DFT results

Hf1 O4 Zr1 (P-1), Ce_Hf defect, alloy with an ordered atomic arrangement | r2SCAN (remark: this charge state isn't settled) | minimum Ce–O interatomic distance in charge state +2: 2.12 angstrom | Ce displacement from the ideal lattice site, charge state +2: 0.13 angstrom